Calculated properties

iridium platinum germanide (IrPtGe2) [Pmn21], (001) plane strained biaxially by +1.6%, remaining dimensions unchanged
functional: r2SCAN
mean density of states in a window of roughly ±0.2 eV centred on E_F: 0.147 states/eV per atom
E(ε) − E(0): 10.45 meV/atom
average in-plane stress (tensile positive): 6.522 GPa

scandium niobium sulfide (ScNbS4) [P2/m]
functional: rev-vdW-DF2
mean density of states in a window of roughly ±0.2 eV centred on E_F: 0.139 states/eV per atom